Simulation summary

formula & space group & method & VRH shear modulus G [GPa] & VRH-averaged elastic modulus E [GPa] & highest zone-center phonon frequency of the computed cell [cm⁻¹] & excess enthalpy over a mechanical mixture of Pmmm V3Fe4Ga and Pmmm W3Fe4Ga [meV atom⁻¹] & VRH Poisson's ratio & speed of sound (longitudinal, polycrystalline) [km s⁻¹] \\
\hline
GaFe4W2V & Pmmm & PET-OMat-S (machine-learned potential) & 55.48 & 152.0 & 257.9 & 23.78 & 0.370 & 4.830 \\